Simulation summary

According to r²SCAN+rVV10, a free-standing (111) slab of monoclinic (P21/c) Hf0.5Zr0.5O2 with 6 cation layers (Hf and Zr in alternate planes, bare, doped with 2 N for O and 1 O vacancy per 49 Å² cell, dopants in the outermost cation layer) (remark: this method missed its lab check) has a segregation energy from the film's middle (negative if favorable) of -0.599 eV per N.

According to r²SCAN+rVV10, a free-standing (-111) slab of monoclinic (P21/c) ZrO2 with 6 cation layers (with 2 H2O taken up on each face, doped with 2 N for O and 1 O vacancy per 44 Å² cell, dopants in the second cation layer) (remark: this method missed its lab check) has a segregation energy from the film's middle (negative if favorable) of -0.034 eV per N.